Simulation summary

Calculations on CuZnHgBSe4 (I-4) with DFT (r2SCAN) (remark: without LO-TO splitting) yield a top optical phonon of 561 cm-1.
With hybrid DFT (HSE06), we obtain for MgPtPdAl (F4̄3m, cubic) a bulk modulus of 148 GPa.
Calculations on InGa₂BSb₄ (Pm, monoclinic) with hybrid DFT (HSE06) yield an energy of formation of 0.06 eV/atom.
With hybrid DFT (HSE06), we obtain for ordered Zn₀.₂₅Cd₀.₅Hg₀.₂₅S₀.₇₅Se₀.₂₅ (Pm, monoclinic) a density of 5.538 g/cm³, a mean distance to the nearest neighbour of 2.471 Å, a lattice constant a of 7.154 Å, a lattice constant b of 4.118 Å, a lattice constant c of 7.189 Å and a β of the conventional cell of 109.5 °.
Calculations on Cd₂BeSSe₂ (P3m1, trigonal) with MACE-MPA-0 (machine-learned potential) yield a volume of 24.3 Å³/atom.
With SevenNet-l3i5 (machine-learned potential), we obtain for MnFeB₂ (Amm2, orthorhombic) a volume of 7.9 Å³/atom.
Calculations on LaSb2O4Cl (P4/mmm) with DFT (r2SCAN) yield a mean electron mass of 0.30 m_e.
With PBEsol+D3, we obtain for Cs₄AuCuAs₂ (C2/m, monoclinic) a volume of 32.5 Å³/atom.
With DFT (PBEsol), we obtain for ordered Ga₀.₅Al₀.₅BN₂ (R3m, rhombohedral) ((0001) plane strained biaxially by +1%) a computed band gap of 2.68 eV.
With DFT (r2SCAN), we obtain for ordered Sn₀.₂Ge₀.₈ (Imma, orthorhombic) ((100) plane strained biaxially by +2.4%) a lowest optical phonon at the zone centre (negative if imaginary) of 50.89 cm⁻¹.
With N12, we obtain for Y₂ZrN₃ (I4/mmm, tetragonal) a volume of 13.2 Å³/atom.
Calculations on wolframite-type NiMoO₄ ((010) plane strained biaxially by -2%) with hybrid DFT (HSE06) (remark: not the ground state) yield a net moment of 0.33 μB/atom.
With hybrid DFT (HSE06), we obtain for ordered In₀.₅Ga₀.₂₅Al₀.₂₅P (P3m1, trigonal) (pressurized to 2 GPa) (remark: without LO-TO splitting) a top optical phonon of 455 cm-1.
Calculations on ordered BaZnSi₀.₅Ge₀.₅ (P6̄m2, hexagonal) with DFT (r2SCAN) (remark: doubtful) yield a phonon-limited resistivity at 300 K of 64.7 μΩ cm.
Calculations on Ba2AgGa (R3m) with DFT (PBEsol) yield a volume of 39.0 Å³/atom.
With PBEsol+D3(BJ), we obtain for eta-AuSn₄ (Ccce, orthorhombic) (remark: doubtful: it includes the strain energy of another functional's geometry) an energy of formation of -0.17 eV/atom. Experimentally, AuSn4 (phase not stated) has a formation enthalpy of -9.25 kcal/mol (298.15 K).
Calculations on Mn3Pb (Fm-3m) (on the lattice of Mn3Ge) with hybrid DFT (HSE06) yield a net moment of 2.98 μB/atom.
With DFT (PBEsol), we obtain for ordered AlP₀.₈As₀.₂ (I4̄, tetragonal) a static permittivity of 10.7.
With DFT (r2SCAN), we obtain for RuN2 (Pnnm) a volume of 9.0 Å³/atom.
With DFT (PBEsol), we obtain for HfIr₂Cu (P4/mmm, tetragonal) an energy of formation of -0.61 eV/atom.
With DFT (LDA), we obtain for HfFe₅ (F4̄3m, cubic) (pressurized to 5 GPa) a volume of 11.7 Å³/atom.
Calculations on ordered LiSr₀.₅Ca₀.₅As (P3̄m1, trigonal) with DFT (PBEsol) yield an energy of formation of -1.05 eV/atom.
Calculations on SrMo₂Si₂C (P4/mmm, tetragonal) with hybrid DFT (HSE06) yield a bulk modulus of 157 GPa.
With GAM, we obtain for Ba3Ca2SnS6 (C2) (on the lattice of Ba3Pb2SnS6) a computed band gap of 2.43 eV.